First-principles data

bare wurtzite ZnO(10-10) surface, surface Zn atom (bonded to 3 O, and to N of the adsorbate; 0.1 Å above the adsorbate-free surface's top heavy atom; one of 2 alike) beside the adsorbed product of the step ZrCp(NMe2)3 → Zr(C5H5)(NMe2)2* + NMe2*, adsorption density 0.75 nm⁻²
functional: r²SCAN ΔSCF on r²SCAN+rVV10 geometries
remark: its lab check passed, but had no case like this; the product may have lower forms
Zn 2p3/2 binding energy shift relative to the substrate peak: -0.18 eV
Zn 2p3/2 initial-state shift vs. the substrate line: -0.07 eV
final-state contribution to the Zn 2p3/2 core-level shift relative to the substrate peak: -0.11 eV